DFT results

The (100) surface of LiInS2 in Pna21 (6.9 Å film) was studied in optB88-vdW (remark: doubtful: it includes the strain energy of another functional's geometry), where its surface energy σ equals 0.63 J/m^2. trigonal lithium iodate (LiIO3) in P3 was studied in r²SCAN, where its a equals 5.457 Å and its c equals 5.103 Å. The (110) facet of cubic boron arsenide in F-43m (6.8 Å film) was studied in GGA-PBEsol, where its electron affinity (EA) equals 4.89 eV. The (100) facet of orthorhombic Cu2GeSSe2 in Cmc2_1 (5.8 Å film) was studied in BLYP, where its electron affinity (EA) equals 3.86 eV.